RPBE//r2SCAN+rVV10 predicts that initially bare hexagonal La2O3(0001), after replacing 3.3 O per nm² by 2 Cl each (1.20 nm² cell) (remark: a rebuilt layer, which a real surface needn't reach) has a ΔE_vac vs. the unmodified surface (referenced to the potential deep in the slab) of 1.68 eV.
transition-state theory with Eckart tunneling on ωB97M-V//ωB97X-D3(BJ) predicts that the gas-phase ligand exchange via proton transfer Al(CH₃)₂Cl + (CH₃)₂NNH₂ → Al(CH₃N(CH₃)NH)(CH₃)Cl + CH₄ (remark: this method missed its lab check on rates) has a common logarithm of the high-pressure limiting rate coefficient in cm³ molecule⁻¹ s⁻¹ at 100 °C of -17.2, a common logarithm of the high-pressure limiting rate coefficient in cm³ molecule⁻¹ s⁻¹ at 200 °C of -16.9, a common logarithm of the high-pressure limiting rate coefficient in cm³ molecule⁻¹ s⁻¹ at 300 °C of -16.7 and a common logarithm of the high-pressure limiting rate coefficient in cm³ molecule⁻¹ s⁻¹ at 400 °C of -16.5.
PBEsol on rescaled r2SCAN geometries predicts that an added hydrogen atom in amorphous Ta₅₀Si₂₀N₃₀ (in one cell, at the highest saddle of the easiest endless path, with nearby atoms Si 1.74, Ta 1.89, Si 2.03 Å away, without zero-point energy) (remark: not checked against measurements; for H in metallic glasses such barriers are mostly above the measured ones; a learned potential made the glass) has an activation energy Qp for permeation from gaseous H₂ on a per-atom basis of 0.66 eV and an Ea for diffusion of 1.06 eV.
HSE06 on r2SCAN geometries predicts that Cu on Si's site at the C core of the Frank partial of vacancy type in SiC (space group P63mc) (4H polytype, Burgers vector 1/4[0001], line along ⟨11-20⟩, fault plane (0001), lowest core structure found, one defect per 12.3 Å of line) (remark: not checked against measurements) has a (-1/-2) transition level above the bulk valence band maximum for the defect in bulk material of 1.87 eV and a (-2/-3) transition level above the bulk valence band maximum for the defect in bulk material of 2.77 eV.
DFT (r2SCAN) predicts that interstitial Na at the threading mixed (a+c) dislocation in GaN (gallium mononitride) (space group P6₃mc, No. 186) (1/3⟨11-23⟩(11̄00) slip system, dislocation line along [0001], lowest-energy core configuration found, 1 defect per 10.4 Å of dislocation length) has a nearest-neighbor distance of Na at the dislocation core, charge state +1 of 2.16 Å, a net atomic charge of Na at the dislocation core from Löwdin population analysis, charge state +1 of 0.84 e, a distance r from the core center, most stable site, charge state +1 of 2.4 Å and a Voronoi excess volume, before segregation, of its most favourable core site at charge +1 of 8.1 %.
DFT (r2SCAN) gives a Ga atom (bonded to 4 O; 3.62 Å from the defect) at an O vacancy holding one H (charge -1; as H on metal; the missing O was bonded to 1 In, 1 Ga and 1 Zn; nearest metals Zn at 1.5 Å, Ga at 1.8 Å, In at 2.0 Å, Ga at 2.7 Å and Zn at 3.5 Å) in amorphous mixed oxide of indium, gallium and zinc in the atomic proportions 2:1:1 (remark: such values missed their lab check; a learned potential made the glass; the structure isn't a minimum in HSE06; it may ionize in a larger cell; metals trap two of the electrons, and in HSE06 such forms are almost never as stable as charge +1) a ⁷¹Ga QCC (C_Q) of 19.8 MHz and an electric-field-gradient (EFG) asymmetry η of 0.72.
rev-vdW-DF2//r2SCAN+rVV10 gives the reaction O(g) → O(surface) on Ta(110) slab, initially bare, with O surface coverage of 9.8 atoms per square nanometre (cell area 0.92 nm²) (remark: r2SCAN+rVV10 missed its lab check) a mean differential reaction energy over the range from zero to this coverage of -7.96 eV.
RPBE//rev-vdW-DF2 gives the reaction MoO2(acac)2* → MoO(acac)2* + O* on Mo(321) precovered with 5.4 CH3 per nm² (1.67 nm² cell, acac: acetylacetonate) (remark: the barrier may be far too high, as the path may not begin at the reactant's lowest pose; the layer rearranges into a higher form than its reference, and a lower one may exist; the search may have missed a lower arrangement of the layer) a saddle-point energy with respect to the gaseous reactant of 0.85 eV.
DFT (r2SCAN) predicts that a Si vacancy with added 2 H near the interface of nitrided SiO2 on 4H-SiC(11-20) (d = 2.2 Å into 4H-SiC from interface 1) (remark: one site in one model; not checked against measurements) has an EB (positive = exothermic binding) from 2 atomic H, same charge -2 on both sides of the reaction of 8.44 eV.
r2SCAN ΔSCF on r2SCAN+rVV10 geometries gives a C atom (bonded to 2 H, N and C) of intact adsorbed EtNH2 on clean (110)-oriented RuAl surface (surface coverage 1.00 nm⁻²) (remark: its lab check passed, but had no case like this) a C 1s core-level binding energy relative to EF (calibrated against one experimental peak) of 286.28 eV.
HSE06 on r2SCAN geometries predicts that an O atom (bonded to 4 In at 2.07 to 2.47 Å) in amorphous mixed oxide of indium, gallium and zinc in the atomic proportions 5:1:3 (defect-free, melt-quenched sample 6) (remark: such values missed their lab check; a learned potential made the glass) has a NQCC C_Q for ¹⁷O of -3.75 MHz.
DFT (r2SCAN) predicts that La replacing Nb in NbAl₃ (niobium trialuminide) (space group I4/mmm, No. 139) has a partial charge on lanthanum from Bader analysis of 0.28 e, a magnetic moment on the La atom of 0 Bohr magnetons, a relaxation volume of 21.4 Å3 and a minimum La-Al distance of 2.81 Å.